[LDA] ordered Si0.5Ge0.5 (space group Cm), neutral missing Ge atom (V_{Ge}) (site 6 of 6), 36-atom cell, Ge-rich: defect formation enthalpy ΔHf = 2.95 eV
[LDA] RbAuSe (space group Cmcm), neutral Rb vacancy, under +1.5% of biaxial strain in the (001) plane, 24-atom cell, from the pure elements (remark: doubtful: it includes the strain energy of another functional's geometry): defect formation enthalpy ΔHf = 3.57 eV
[r2SCAN+SOC] TiTaCN (space group R3m), neutral C interstitial (C_{i}), 28-atom cell, from the pure elements (remark: doubtful: it includes the strain energy of another functional's geometry): defect formation enthalpy ΔHf = 5.22 eV
[PET-OMAD-S (machine-learned potential)] Sr2CuO2Br2 (space group I4/mmm), neutral Br vacancy, 35-atom cell, from the pure elements (remark: doubtful: it includes the strain energy of another functional's geometry): defect formation enthalpy ΔHf = 2.13 eV
[r2SCAN] AlTaCSi (space group R3m), neutral missing Ta atom (V_{Ta}), 28-atom cell, from the pure elements: defect formation enthalpy ΔHf = 3.06 eV
[PBE] GaAlO3 (space group P1), neutral missing O atom (V_{O}) (site 3 of 6), 30-atom cell, from the pure elements: defect formation enthalpy ΔHf = 3.59 eV
[PET-MAD-S 1.6 (machine-learned potential)] TaNbC (space group P3m1), neutral missing Ta atom (V_{Ta}), 27-atom cell, from the pure elements: defect formation enthalpy ΔHf = 4.75 eV
[PET-OMat-S (machine-learned potential)] C15 NbCo2, neutral missing Nb atom (V_{Nb}), 24-atom cell, Nb-rich: defect formation enthalpy ΔHf = 2.21 eV
[LDA] ordered Ga0.5Al1.5O3 (space group Cm), neutral missing Al atom (V_{Al}) (site 2 of 3), 30-atom cell, from the pure elements (remark: doubtful: it includes the strain energy of another functional's geometry): defect formation enthalpy ΔHf = 13.06 eV
[PBE] TiW2 (space group Cmmm), neutral W on the Ti site (W_{Ti}), 36-atom cell, W-rich: defect formation enthalpy ΔHf = -0.33 eV
[PBE] O3-NaCoO2 (space group R-3m), neutral O interstitial, 28-atom cell, from the pure elements (remark: doubtful: it includes the strain energy of another functional's geometry): defect formation enthalpy ΔHf = 2.45 eV
[LDA] Ni2P (space group P31m), neutral missing Ni atom (V_{Ni}) (11-fold site), 27-atom cell, P-rich (remark: doubtful: it includes the strain energy of another functional's geometry): defect formation enthalpy ΔHf = -0.02 eV
[r2SCAN+D3(BJ)] ordered MoS1.5Se0.5 (space group Pm), neutral missing Mo atom (V_{Mo}) (next to 4 S and 2 Se), 36-atom cell, from the pure elements: defect formation enthalpy ΔHf = 7.01 eV
[PET-MAD-S 1.6 (machine-learned potential)] TaMoCN (space group P-6m2), neutral missing C atom (V_{C}), 32-atom cell, from the pure elements: defect formation enthalpy ΔHf = 1.44 eV
[revPBE] Co3NiSi8 (space group Pmmm), neutral Si vacancy (next to 3 Co, 1 Ni and 6 Si), 24-atom cell, from the pure elements (remark: doubtful: it includes the strain energy of another functional's geometry): defect formation enthalpy ΔHf = 1.88 eV
[MACE-MPA-0 (machine-learned potential)] ordered Ge0.2Si0.8 (space group C2), neutral Si interstitial (Si_{i}), 30-atom cell, Ge-rich: defect formation enthalpy ΔHf = 2.78 eV
[optB88-vdW] Bi3Te2Se (space group P3m1), neutral Se-on-Bi antisite (site 6 of 6), 36-atom cell, from the pure elements (remark: doubtful: it includes the strain energy of another functional's geometry): defect formation enthalpy ΔHf = -0.19 eV
[r2SCAN] NbSi2 (space group P3212), neutral missing Si atom (V_{Si}), 27-atom cell, Nb-rich (remark: doubtful: it includes the strain energy of another functional's geometry): defect formation enthalpy ΔHf = 1.75 eV
[LDA] Zr2PdNiSn2 (space group R3m), neutral Sn on the Ni site (Sn_{Ni}), 24-atom cell, from the pure elements (remark: doubtful: it includes the strain energy of another functional's geometry): defect formation enthalpy ΔHf = 3.92 eV
[SevenNet-0 (machine-learned potential)] MgZn2O3 (space group P3m1), neutral missing O atom (V_{O}) (site 1 of 6), 36-atom cell, from the pure elements: defect formation enthalpy ΔHf = 6.10 eV
[r2SCAN+D3(BJ)-ATM] CaSO4 (space group Pmn21), neutral missing O atom (V_{O}) (site 1 of 3), 24-atom cell, from the pure elements (remark: doubtful: it includes the strain energy of another functional's geometry): defect formation enthalpy ΔHf = 3.26 eV
[LDA] InLiO (space group Cmmm), neutral missing In atom (V_{In}), under -0.8% of biaxial strain in the (110) plane (on the ordered crystal's own axes), 24-atom cell, from the pure elements: defect formation enthalpy ΔHf = 0.87 eV
[r2SCAN] Rb2SnBr3Cl3 (space group Fmm2), neutral Cl interstitial (Cl_{i}), 36-atom cell, from the pure elements: defect formation enthalpy ΔHf = 1.90 eV
[PBE] ScInN2 (space group R-3m), neutral N vacancy, under +1.6% of biaxial strain in the (0001) plane ({111} on the underlying cubic axes), 28-atom cell, from the pure elements (remark: doubtful: it includes the strain energy of another functional's geometry): defect formation enthalpy ΔHf = 2.62 eV
[PBE+D3(BJ)] ordered Sb2S1.5Te1.5, neutral Sb on the S site (Sb_{S}) (6-fold site) in a sheet, 20-atom cell, from the pure elements (remark: doubtful: it includes the strain energy of another functional's geometry): defect formation enthalpy ΔHf = 1.54 eV
[PET-OMat-S (machine-learned potential)] Ti5Sn3 (space group P63/mcm), neutral missing Ti atom (V_{Ti}) (15-fold site), 32-atom cell, Sn-rich: defect formation enthalpy ΔHf = 1.12 eV
[PW91] ordered Sn0.0625Ge0.0625Si0.875 (space group P-42m), neutral Sn interstitial (Sn_{i}), 32-atom cell, from the pure elements (remark: doubtful: it includes the strain energy of another functional's geometry): defect formation enthalpy ΔHf = 4.43 eV
[r2SCAN] Sr3As2O8 (space group R-3m), neutral O vacancy (2-fold site), 52-atom cell, from the pure elements: defect formation enthalpy ΔHf = 2.99 eV
[PBE] ordered W0.5Mo0.5Si2 (space group C2/m), neutral missing Mo atom (V_{Mo}), 36-atom cell, from the pure elements (remark: doubtful: it includes the strain energy of another functional's geometry): defect formation enthalpy ΔHf = 3.63 eV
[MACE-MPA-0 (machine-learned potential)] Cu3Au-type HfIr3, neutral O at an interstitial site (O_{i}), 32-atom cell, Hf-rich: defect formation enthalpy ΔHf = 0.50 eV
[r2SCAN] MnCoSb6 (space group C2/m), neutral missing Mn atom (V_{Mn}), 32-atom cell, from the pure elements (remark: doubtful: it includes the strain energy of another functional's geometry): defect formation enthalpy ΔHf = 1.25 eV
[r2SCAN] orthorhombic OsB2 (space group Pmmn), neutral B vacancy, 24-atom cell, B-rich: defect formation enthalpy ΔHf = 0.94 eV